DFT results

| Crystal | Case | Theory | Remark | E(-1/-2) − E_V in terms of the 4H-SiC valence band edge [eV] |
|---|---|---|---|---|
| interstitial C near the SiO2/4H-SiC interfaces on both polar faces | 6.1 Å deep on the 4H-SiC side of interface 2, C-face 4H-SiC(000-1)/SiO2, 1 C + 2 Si bonds at q = +2, 4 Si bonds at q = -2 | HISS | one site in one model; a lower state of another sort isn't counted; the defect moves or rebonds away from this site; its depth differs with its charge; the same calculation in HSE06 missed its lab check | 3.15 |